Simulation summary

Ce2CuO4 (Cmce); MACE-MPA-0 (machine-learned potential); formation energy: -2.68 eV per atom
TaWNb2C4 (#156); PBEsol; formation energy: -0.23 eV per atom
Ti2Ru3Bi2 (#160); HSE06; formation energy: -0.45 eV per atom
ordered Rb0.5Na0.5CuSe (#164); WC (remark: doubtful: it includes the strain energy of another functional's geometry); formation energy: -0.62 eV per atom
Hf2Sn3S10 (P-3m1); r2SCAN+D3(BJ); formation energy: -1.12 eV per atom
CaAg2Ga4 (#139); r2SCAN; formation energy: -0.14 eV per atom
cubic aluminium phosphide; LDA; formation energy: -0.61 eV per atom; vs experimental value: formation enthalpy -167 kJ/mol, or -0.865 eV/atom (zinc blende, 298 K)
Hf2TaMo3 (#99); HSE06; formation energy: -0.05 eV per atom
HfNbSi2As2 (#99); r2SCAN; formation energy: -0.70 eV per atom
K2NbBiO6 (Fm-3m); r2SCAN; formation energy: -2.04 eV per atom
La3TlZn2 (#164); r2SCAN; formation energy: -0.39 eV per atom
Pd10MgZn (C2/m); PBEsol; formation energy: -0.27 eV per atom
GdTeCl (#129); SevenNet-l3i5 (machine-learned potential); formation energy: -1.80 eV per atom
Rb2SrCdAs2 (#115); MS2 (remark: doubtful: it includes the strain energy of another functional's geometry); formation energy: -0.64 eV per atom
MnCoNiZn (#216); PBEsol; formation energy: -0.08 eV per atom
LuAgS2 (#5); r2SCAN; formation energy: -1.53 eV per atom